When tetragonal Hf3Sb (100) (I-4) (slab thickness = 11.1 Å) is calculated with r²SCAN, the work function Φ is 3.57 eV.
When orthorhombic Mg5MnPt6 (001) (Immm) (slab thickness = 6.2 Å) is calculated with r²SCAN, the work function Φ is 4.23 eV.
We ran HISS on a (110) film of WRu3Al2 (about 8 Å thick ({110} on the underlying cubic axes)) and found that its work function Φ is 4.98 eV.
We ran rev-vdW-DF2 on hexagonal TaCu2 (11-20) (P6/mmm) (slab thickness = 10.5 Å) and found that its work function Φ is 5.21 eV.